Calculations on In1 Y1 Zn4 [Cmmm] with PET-OMat-S (machine-learned potential) yield a lowest optical phonon at the zone centre (negative if imaginary) of -28.06 cm⁻¹. Calculations on C₈H₁₈N₂Se₄ [C2/m] with SevenNet-0+D3(BJ) (machine-learned potential) (remark: doubtful: it relaxed to a cell whose proportions differ from the given one's by over 8%) yield a lowest optical phonon at the zone centre (negative if imaginary) of 30.89 cm⁻¹. With PET-MAD-S 1.6 (machine-learned potential), we obtain for Si4 Ta1 Ti2 W4 Zr1 [Amm2] a lowest optical phonon at the zone centre (negative if imaginary) of 77.99 cm⁻¹. With LDA, we obtain for Ga1 Mg2 N1 [R3̄m] a lowest optical phonon at the zone centre (negative if imaginary) of 58.09 cm⁻¹. Calculations on Cd1 Na1 Pb1 Sb1 [F4̄3m] with vdW-DF3-opt2 yield a lowest optical phonon at the zone centre (negative if imaginary) of 60.22 cm⁻¹. With PBEsol, we obtain for Fe1 Lu1 Zn4 [F4̄3m] a lowest optical phonon at the zone centre (negative if imaginary) of 91.70 cm⁻¹. Calculations on RuAsTe [P21] with PET-OMat-S (machine-learned potential) yield a lowest optical phonon at the zone centre (negative if imaginary) of 89.05 cm⁻¹. With PET-OMat-S (machine-learned potential), we obtain for Ga2 La1 Pt4 Zn1 [R3̄m] a lowest optical phonon at the zone centre (negative if imaginary) of 52.37 cm⁻¹. With SevenNet-0 (machine-learned potential), we obtain for neptunium tetrafluoride [I4₁/amd] (remark: doubtful: it relaxed to a cell whose proportions differ from the given one's by over 8%) a lowest optical phonon at the zone centre (negative if imaginary) of 48.89 cm⁻¹. Calculations on Al2 Ge1 Pt2 Ta1 [I4/mmm] with PET-OMat-S (machine-learned potential) yield a lowest optical phonon at the zone centre (negative if imaginary) of -41.43 cm⁻¹. Calculations on MgCrIn4Se8 [R3m] with PET-OMat-S (machine-learned potential) yield a lowest optical phonon at the zone centre (negative if imaginary) of 35.55 cm⁻¹. Calculations on Ba2 O5 Sc2 [C2/m] with rigid-ion Morse (force field) yield a lowest optical phonon at the zone centre (negative if imaginary) of 71.73 cm⁻¹. With PBEsol, we obtain for Pb4SO3 [P-43m] a lowest optical phonon at the zone centre (negative if imaginary) of -88.19 cm⁻¹. With PBEsol, we obtain for Ge1 S1 U1 [I4/mmm] a lowest optical phonon at the zone centre (negative if imaginary) of 80.82 cm⁻¹. With SevenNet-0 (machine-learned potential), we obtain for Sc2GeO4 [Fd-3m] a lowest optical phonon at the zone centre (negative if imaginary) of -109.1 cm⁻¹. Calculations on Al2 Nb1 Ni4 Sc1 [P6̄m2] with SevenNet-l3i5 (machine-learned potential) yield a lowest optical phonon at the zone centre (negative if imaginary) of 99.42 cm⁻¹. Calculations on N2 O1 Ta1 Y1 [Fmmm] with MACE-MPA-0 (machine-learned potential) yield a lowest optical phonon at the zone centre (negative if imaginary) of -180.4 cm⁻¹. With MACE-MPA-0 (machine-learned potential), we obtain for InYSe2 [C2/c] a lowest optical phonon at the zone centre (negative if imaginary) of -30.52 cm⁻¹. Calculations on xenon difluoride [I4/mmm] (at a pressure of 4 GPa) with rVV10 yield a lowest optical phonon at the zone centre (negative if imaginary) of 171.3 cm⁻¹. Calculations on potassium hexafluorogermanate [P3̄m1] (biaxial ε∥ = +1.2%, (0001) plane) with PBEsol yield a lowest optical phonon at the zone centre (negative if imaginary) of 63.97 cm⁻¹, a mean electronic relative permittivity of 2.088, a long-wavelength refractive index (mean over directions) of 1.445 and a birefringence (extraordinary less ordinary index) of -0.015. Measurements on unstrained K2GeF6 (P-3m1) find a refractive index of 1.383 (single crystal, at 589 nm, in the basal plane). With PBEsol+D3(BJ), we obtain for xenon tetrafluoride [I4/m] a lowest optical phonon at the zone centre (negative if imaginary) of 114.7 cm⁻¹. With MACE-MPA-0 (machine-learned potential), we obtain for Al3 S4 [P4̄3m] a lowest optical phonon at the zone centre (negative if imaginary) of 134.4 cm⁻¹. Calculations on Cr2 Fe1 N1 [P6₃/mmc] with LDA yield a lowest optical phonon at the zone centre (negative if imaginary) of 80.27 cm⁻¹. Calculations on Ba1 Co3 O6 Sr2 [C2] with MACE-MPA-0 (machine-learned potential) yield a lowest optical phonon at the zone centre (negative if imaginary) of 56.81 cm⁻¹.